Simulation summary

Cu$_2$Ta$_3$S$_6$ (Cm)
functional: GGA-PBE
formation energy: -0.91 eV per atom

W2Co2SiP (Cmcm)
functional: r²SCAN
shear modulus: 155 GPa
Young's modulus: 397 GPa